Calculated properties

| Compound | Space group | Case | Method | Remark | Result |
|---|---|---|---|---|---|
| monoclinic NaZnSO$_4$F | C2/c | - | HSE06 | - | calculated widest gap in the density of states around E$_F$ 6.571 eV; calculated energy separation between the highest filled and lowest empty states 6.571 eV |
| cubic Mn$_3$Pt | Pm$\bar{3}$m | Re-for-Mn substitution (Re$_{Mn}$), 1 out of 24 | PBEsol | doubtful: the cells may be in different spin or electronic states, so their differences needn't come from the stated change | net spin magnetic moment per cell 9.697 Bohr magnetons |
| tetragonal ZrPt$_7$Ge$_2$ | I4/mmm | - | r2SCAN | - | cell volume per atom 16.4 A^3/atom |
| monoclinic Hf$_2$PtS$_2$TeSe$_3$ | Cm | - | PET-OMat-S (machine-learned potential) | doubtful: it includes the strain energy of another functional's geometry | energy relative to the composition-weighted average of Hf$_2$PtS$_2$Se$_4$ and Hf$_2$PtS$_2$Te$_4$ in their Cm forms 28.02 meV per atom |
| hexagonal Sc$_5$Sb$_3$S | P6$_3$/mcm | In-for-Sc substitution (In$_{Sc}$) (8-fold site), 10% In-doped | r2SCAN+SOC | - | density of electronic states g(E) within roughly 0.4 eV on either side of the Fermi level 0.665 states/eV per atom |
| Heusler MnFe$_2$Si | - | In-for-Fe substitution (In$_{Fe}$), 6.25% In-doped | PBEsol | - | density of electronic states g(E) within roughly 0.4 eV on either side of the Fermi level 0.835 states/eV per atom; spin polarisation near the Fermi level 74.83 %; net spin magnetic moment per cell 25.01 Bohr magnetons; maximum atom-resolved spin moment 2.441 Bohr magnetons |
| MnFe14Co | Cmmm | neutral Fe vacancy (site 3 of 6), 32-atom cell, from the pure elements | PBEsol | - | energy of formation 2.38 eV |
| trigonal Mg$_3$Y$_3$Zn$_2$Al | P31m | - | r2SCAN+SOC | - | density of electronic states g(E) within roughly 0.4 eV on either side of the Fermi level 0.583 states/eV per atom |
| NiBi2F8 | - | sheet | SCAN+rVV10 | - | conduction band minimum below the vacuum level 5.09 eV |
| rhombohedral Co$_2$Pd$_2$Ni(11$\bar{2}$0) surface | R3m | 6.5-Å-thick slab | EAM (force field) | - | surface energy per unit area 1.86 J m⁻² |
| Ag2Cu3Al | P2/m | (001) surface, 13.1 Å film | SCAN+rVV10 | - | vacuum work function 4.83 eV |
| scheelite-type BaWO4 | I41/a | Hf substituting for W, 1 in 8 | rVV10 | - | net spin magnetic moment per cell 2.006 Bohr magnetons; maximum atom-resolved spin moment 0.340 Bohr magnetons |
| tetragonal TiNb$_2$Ru$_6$Al$_3$ | I4/mmm | neutral Ru vacancy defect (Vac$_{Ru}$) (next to 4 Al, 2 Nb and 2 Ti), calculated in a cell of 24 atoms | HSE06 | - | density of electronic states g(E) within roughly 0.4 eV on either side of the Fermi level 0.197 states/eV per atom |
| C15 ScIr$_2$ | Fd$\bar{3}$m | Hf-for-Sc substitution (Hf$_{Sc}$), 1 out of 8 | PBEsol | - | substitution energy E$_{sub}$ 0.16 eV |
| tetragonal Ga$_2$S$_2$Te | I4$_1$md | Se-for-Ga substitution (Se$_{Ga}$), 1 out of 12 | HSE06 | - | calculated widest gap in the density of states around E$_F$ 1.633 eV; calculated energy separation between the highest filled and lowest empty states 0.573 eV; net spin magnetic moment per cell 1 Bohr magnetons; maximum atom-resolved spin moment 0.292 Bohr magnetons |
| trigonal InGa$_2$N$_2$As | P3m1 | neutral As vacancy defect (Vac$_{As}$), calculated in a cell of 24 atoms | rMS-RPBEl | doubtful: the cell isn't fully relaxed | density of electronic states g(E) within roughly 0.4 eV on either side of the Fermi level 0.201 states/eV per atom |
| monoclinic PdNi$_4$Cu$_3$ | P2/c | Zn-for-Cu substitution (Zn$_{Cu}$) (site 1 of 2), 1 out of 12 | PBEsol | - | density of electronic states g(E) within roughly 0.4 eV on either side of the Fermi level 1.229 states/eV per atom; spin polarisation near the Fermi level -39.27 %; net spin magnetic moment per cell 6.922 Bohr magnetons; maximum atom-resolved spin moment 0.463 Bohr magnetons |
| Hf$_3$SSe$_2$Te$_3$ | - | 2D slab | HSE12 | - | E$_{vac}$ − E$_{VBM}$ 4.89 eV |
| CsTlCu2Cl4 | I222 | - | vdW-DF2 | - | direction-averaged hole mass m$_h$ (harmonic mean) 2.207 m_e |
| Rh3CuAl4 | Pmmm | neutral Al-on-Cu antisite, 32-atom cell | HSE06 | - | density of electronic states g(E) within roughly 0.4 eV on either side of the Fermi level 0.237 states/eV per atom |
| La2Au3AgAl4 | P-4m2 | neutral Au-on-Al antisite (site 2 of 3), 30-atom cell, from the pure elements | SOGGA | doubtful: it includes the strain energy of another functional's geometry | energy of formation 0.84 eV |
| trigonal NbWAl$_{10}$ | P312 | Cd-for-Al substitution (Cd$_{Al}$) (site 2 of 5), 1 out of 40 | PBEsol | - | substitution energy E$_{sub}$ 1.41 eV |
| Ru2Pt2NiAl5 | P4/mmm | (110) surface, 4.3 Å film | PBEsol | doubtful | density of electronic states g(E) within roughly 0.2 eV on either side of the Fermi level 0.835 states/eV per atom |
| trigonal RuRh$_3$Co$_2$(11$\bar{2}$0) surface | P3m1 | 6.6-Å-thick slab | r2SCAN | - | density of electronic states g(E) within roughly 0.2 eV on either side of the Fermi level 1.184 states/eV per atom; spin polarisation near the Fermi level -9.53 %; maximum atom-resolved spin moment 2.207 Bohr magnetons |
| Fe2Ir | C2/m | (100) surface, 12.5 Å film | MACE-MPA-0 (machine-learned potential) | - | surface energy per unit area 2.68 J m⁻² |
| Ta4IrCo | P4/mcc | neutral Co-on-Ir antisite, 24-atom cell, from the pure elements | N12 | doubtful: it includes the strain energy of another functional's geometry | energy of formation 0.45 eV |
| BaCd | - | (110) film, about 9 Å thick, with Sr for the outermost Ba | HSE06 | - | vacuum work function 2.83 eV |
| CaMnRuGe2 | I-4m2 | Cd substituting for Ca, 1 in 5 | PBEsol | - | density of electronic states g(E) within roughly 0.4 eV on either side of the Fermi level 0.517 states/eV per atom; spin polarisation near the Fermi level -11.97 %; net spin magnetic moment per cell 12.82 Bohr magnetons; maximum atom-resolved spin moment 2.701 Bohr magnetons |
| TiSiO4 | Pmmm | - | PBEsol | doubtful | conduction-band effective mass 1.07 m_e |
| hexagonal YIr$_6$Ge$_3$Si | P$\bar{6}$m2 | neutral Ir vacancy defect (Vac$_{Ir}$) (12-fold site), 33-atom simulation cell, with respect to the elemental phases | SCAN+rVV10 | doubtful: it includes the strain energy of another functional's geometry | energy of formation 1.42 eV |
| hexagonal ordered ScAs$_{0.5}$Sb$_{0.5}$ | P6$_3$/mmc | neutral interstitial Li atom (Li$_{i}$), calculated in a cell of 32 atoms | PBEsol | - | density of electronic states g(E) within roughly 0.4 eV on either side of the Fermi level 0.356 states/eV per atom |
| CaPd2In7 | I4/mmm | (100) surface, 9.2 Å film | PBEsol | - | vacuum work function 4.09 eV |